1. Pd(111) + 7.6 Br/nm² (adsorbed on the bare surface), removal of one surface atom as Pd(g), in-plane supercell area: 0.79 nm2: RPBE//r²SCAN+rVV10 (remark: not checked against measurements; a rebuilt layer, which a real surface needn't reach; an upper bound; its electronic state is in doubt; r2SCAN+rVV10's magnetism here may be an artefact) removal energy of the most easily removed site found, with surface species providing any ligands 3.15 eV
2. low-cristobalite SiO$_{2}$(101) (single-silanol coverage: 4.9 nm⁻²), band of the Si-O stretch of O bonded to Hf and Si (mixed with the Hf-O stretch of O bonded to Hf and Si; one mode per cell) at the reacting site before the step O-HfI3* + NH3 → O-HfI2(NH2)* + HI (earlier: HfI4 binds at O-H and loses I as HI), slab model with a cell area of 1.6 nm²: DFT-PBEsol (remark: not checked against measurements; rough, from few k-points) sum of the two in-plane components of the infrared intensity per cell 220 km/mol
3. amorphous-phase GeSe, reaction Ge-Ge + H2O → Ge-OH + H-Ge of one molecule with one Ge-Ge bond, at the TS, representative 2.5 Å Ge–Ge bond, attacked Ge with 2 Se + 2 Ge neighbours, leaving Ge with 2 Se + 2 Ge neighbours at 92°, 99°, 144° to the bond: r²SCAN+rVV10 (remark: a learned potential made the glass) Bader effective charge of the Ge being attacked 0.99 e, q$_{Bader}$(leaving Ge) 0.57 e, q$_{Bader}$(O of the molecule) -1.21 e, net atomic charge of the transferred H from Bader analysis 0.15 e
4. bare Mo(110), band of the antisymmetric C-H stretch of CH3 bonded to three Mo (one mode per cell) at the reacting site after the step Pt(MeCp)Me3 → Pt(MeCp)Me2* + Me*, 1.1 nm² cell: r²SCAN+rVV10 (remark: other bonds also changed, which the equation doesn't show; the product may have lower forms) bond length averaged over the stretching bonds 1.127 Å, bond-projected interatomic force constant in Cartesian coordinates 22.3 eV/Å²
5. a-SiC:H (42 at.% H, Si$_{40}$C$_{44}$H$_{60}$), reaction Si-CH3 + CH3OH → Si-OCH3 + CH4 of one molecule with one Si-CH3 bond, one representative site: d(Si–C) = 1.89 Å, attacked Si neighbors 4 C, leaving C neighbors 3 H + 1 Si, ∠Si–C–X = 111°, 111°, 112° from this bond: r²SCAN+rVV10 (remark: this method missed its lab check on reaction energies; the glass is a bond-switching model) ΔG$_{rxn}$ (25 °C, gas-phase byproduct, each gas at 1 bar) -1.05 eV, ΔG$_{rxn}$ (400 °C, gas-phase byproduct, each gas at 1 bar) -0.89 eV, ΔG$_{rxn}$ (900 °C, gas-phase byproduct, each gas at 1 bar) -0.67 eV
6. amorphous In-Ga-Zn oxide (In:Ga:Zn = 2:1:3), O atom (bonded to 1 In, 1 Ga and 2 Zn; 3.84 Å from the defect) at interstitial H (charge +1; as a hydroxyl; nearest metals In at 2.5 Å, In at 2.7 Å, In at 2.8 Å, Zn at 2.9 Å and Zn at 3.1 Å): DFT-r2SCAN (remark: not checked against measurements; a learned potential made the glass; without the cell's charged background, about 0.2 eV higher per unit of positive charge; with the core hole its sign may differ) initial-state O 1s core-level shift (CLS) from the mean O binding energy in the defect-free film 0.76 eV, O 1s binding energy shift in the initial-state approximation, relative to the same atom without the defect 0.09 eV
7. interstitial O near the interface of Al2O3 on cation-terminated In0.5Ga0.5As(001), 0.7 Å into the In0.5Ga0.5As from interface 2, the lower cation-terminated (001) face of In0.5Ga0.5As against Al2O3, bonded to 1 Al + 1 Ga + 1 In at charge 0, bonded to 1 Al + 1 Ga at charge -2: DFT-HSE06 (remark: one site in one model; one charge is only metastable; the defect moves or rebonds away from this site; not converged with the cell's size; this method missed its lab check; includes rebonding) mass-weighted distortion ΔQ (0/-2) 23.1 amu^½ Å
8. pristine rutile SnO$_{2}$(110) after substitution of 2 Br for each of 0.8 O/nm², in-plane supercell area: 1.29 nm2: r²SCAN+rVV10 (remark: sensitive to the slab's thickness) highest occupied state of the slab's upper half relative to the vacuum level -7.32 eV, conduction band minimum of the slab's upper half relative to vacuum -6.43 eV
9. Co grain-boundary diffusion in fcc Rh along the Σ5 (310)[001] symmetric tilt boundary: DFT-PBEsol (remark: the same calculation in r2SCAN missed its lab check; may depend on the cell's width) E$_{a}$ along [001], with any defect formation energy included 2.11 eV, E$_{a}$ along [1$\bar{3}$0], with any defect formation energy included 1.68 eV, activation energy difference relative to bulk diffusion, along the easiest direction -2.11 eV, E$_{a}$,gb(min) − E$_{a}$,bulk + ΔE$_{seg}$ -2.30 eV
10. reaction of SnH(CH$_{3}$)$_{3}$ with H$_{2}$ to form SnH$_{2}$(CH$_{3}$)$_{2}$ and CH$_{4}$ in the gas phase: transition-state theory with Eckart tunneling on r²SCAN-D4//ωB97X-D3(BJ) (remark: the same calculation in ωB97M-V missed its lab check on rates) log10 of the high-pressure-limit rate constant (cm³ molecule⁻¹ s⁻¹) at 100 °C -45.5, log10 of the high-pressure-limit rate constant (cm³ molecule⁻¹ s⁻¹) at 200 °C -39.2, log10 of the high-pressure-limit rate constant (cm³ molecule⁻¹ s⁻¹) at 300 °C -34.6, log10 of the high-pressure-limit rate constant (cm³ molecule⁻¹ s⁻¹) at 400 °C -31.3
11. TaN in P-62m, Pd migration by the vacancy mechanism, on Ta's site, paired with a vacancy of Ta: DFT-r2SCAN (remark: not checked against measurements; may not be converged with the cell's size) impurity–vacancy binding energy (positive if attractive) 0.11 eV
12. a single Au adatom on Ru(10-10): transition-state theory on PBEsol (remark: the same calculation in r2SCAN+rVV10 missed its lab check on barriers) rate constant k$_{hop}$(25 °C) per path, second easiest direction 6.7 s⁻¹, rate constant k$_{hop}$(100 °C) per path, second easiest direction 1300 s⁻¹, rate constant k$_{hop}$(250 °C) per path, second easiest direction 520000 s⁻¹, rate constant k$_{hop}$(400 °C) per path, second easiest direction 1.4e+07 s⁻¹
13. diamond cubic Si in Fd-3m, Zn on Si's site, with the pure elements as reservoirs: r²SCAN with HSE06 band edges (remark: not checked against measurements) ΔH$_{f}$ (E$_{F}$ = E$_{VBM}$ + E$_{g}$/2) 2.09 eV, stable charge state q at midgap E$_{F}$ -1 e
14. gaseous V(vinyl)4, name: tetravinylvanadium: ωB97M-V//ωB97X-D3(BJ) cation energy change on optimisation from the neutral molecule's geometry (cation isomerises) -2.90 eV, energy of the optimised anion relative to the vertically formed anion -0.41 eV
15. Ge(111) surface whose outermost atoms are each bonded to one terminal H, ordered monolayer of the alkyne C6H10 (Ge-H* + R-C≡CH → Ge-CH=CHR*, R = butyl): BEEF-vdW on rev-vdW-DF2 geometries (remark: not checked against measurements; a small difference, which magnifies errors) differential reaction energy per molecule from 3.61 to 4.81 molecules/nm² (negative = favorable) -2.1 eV
16. Ti_3 cluster on the clean GaN(10$\bar{1}$0) surface, most stable cluster geometry obtained, surface reaction not included: rev-vdW-DF2 (remark: the same calculation in r2SCAN+rVV10 missed its lab check; the intact adatom is only metastable; rests on an intact structure that is metastable against reacting with the surface) E$_{b}$/n relative to isolated adatoms (positive = attractive) 0.06 eV